HSE06 gives the Coᵢ defect in wurtzite gallium nitride (charge +2, spin 3/2, about C3v symmetry, nucleus: Ga with 4 N at 1.84 to 2.09 Å and 1 Co at 2.33 Å, 2.33 Å from the atom with the most spin, mean of 3 alike) (remark: the isotropic part lacks core polarization) a gallium-69 hyperfine parameter along the principal axis of weakest coupling of -14.2 MHz, a middle principal value of A(⁶⁹Ga) by magnitude of -15.4 MHz and a principal value of A(⁶⁹Ga) with the greatest magnitude of -16.4 MHz.

HSE06 predicts that the Cu_Ga defect in β-gallium oxide (charge +1, spin 3/2, on the Ga site with 6 O at a mean 2.00 Å, about Cs symmetry, nucleus: Ga with 4 O at 1.81 to 1.93 Å, 3.48 Å from the atom with the most spin, mean of 2 alike) (remark: the isotropic part lacks core polarization) has a gallium-69 hyperfine parameter along the principal axis of weakest coupling of -19.0 MHz, a middle principal value of A(⁶⁹Ga) by magnitude of -19.6 MHz and a principal value of A(⁶⁹Ga) with the greatest magnitude of -19.9 MHz.

HSE06 predicts that Sn on In's site next to a vacancy of Zn in InGaZnO4 in P2/m (Ga and Zn ordered in rows, charge 0, spin 1/2, on the In site with 6 O at a mean 2.19 Å, about C1 symmetry, nucleus: Ga with 4 O at 1.82 to 1.89 Å, 2.41 Å from the atom with the most spin) (remark: this charge is never the stable one; the isotropic part lacks core polarization) has a gallium-69 hyperfine parameter along the principal axis of weakest coupling of -51.9 MHz, a middle principal value of A(⁶⁹Ga) by magnitude of -54.3 MHz and a principal value of A(⁶⁹Ga) with the greatest magnitude of -55.7 MHz.